DFT (r2SCAN) run on interstitial O near the interface of SiO2 on Si0.75Ge0.25(001) strained to Si, 2.4 Å into the amorphous SiO2 from interface 1, bonded to 2 Si at charge 0, bonded to 2 Si at charge -2 (remark: one site in one model; the defect moves or rebonds away from this site; its depth differs with its charge; the same calculation in HSE06 missed its lab check) finished: trap energy ET − EV for the -1/-2 transition, with respect to the Si0.75Ge0.25 valence band = 0.43 eV
TASK run on Ge vacancy near the interface of a HfO2/SiO2 bilayer on Si0.75Ge0.25(001) strained to match Si, 3.1 Å into the Si0.75Ge0.25 from interface 4, the lower (001) face of Si0.75Ge0.25 against SiO2, at a site bonded to 2 Ge + 2 Si (remark: one site in one model; one charge is only metastable; not converged with the cell's size; the same calculation in HSE06 missed its lab check) finished: trap energy ET − EV for the +2/+1 transition, with respect to the Si0.75Ge0.25 valence band = -0.48 eV, trap energy ET − EV for the +1/0 transition, with respect to the Si0.75Ge0.25 valence band = -0.17 eV